{"compound": "MoSTe", "space_group": "Pnma", "system": "N substituting for S, 1 in 8", "method": "rVV10", "substitution energy E_sub [eV]": 1.49}